(101) Na3Ba4AgTe3SeF4 surface (space group Cm) / r2SCAN+rVV10 / specific surface energy: 0.47 J/m2
(210) FeB-type LaSi surface / r2SCAN+rVV10 / specific surface energy: 1.05 J/m2
CaEu2Zn (space group P4/mmm), (103) surface / r2SCAN / specific surface energy: 0.65 J/m2
(001) Sb16Se21S3 surface (space group P-1) / r2SCAN+rVV10 / specific surface energy: 0.21 J/m2
TaNi2Ru (space group Ama2), (140) surface, no spin / r2SCAN / specific surface energy: 2.76 J/m2
(112) HfIrAs surface (space group Pnma) / r2SCAN / specific surface energy: 1.26 J/m2
(101) KGaS2 surface (space group I-42d) / r2SCAN / specific surface energy: 0.45 J/m2
RhTe (space group P63/mmc), (10-10) surface / r2SCAN / specific surface energy: 0.52 J/m2